DFT results

* amorphous GeSe2, one CH4 molecule, at one cell's bottleneck, in a ring of 10 Ge and 10 Se atoms, centred 2.56 Å from the nearest atom of the undisturbed glass, closest contact H to Se 2.61 Å, at the transition state: r2SCAN+rVV10 (remark: a learned potential made the glass) harmonic wavenumber ν̃ of the 13th highest guest mode in a rigid glass matrix 210 cm-1, harmonic wavenumber ν̃ of the 14th highest guest mode in a rigid glass matrix 170 cm-1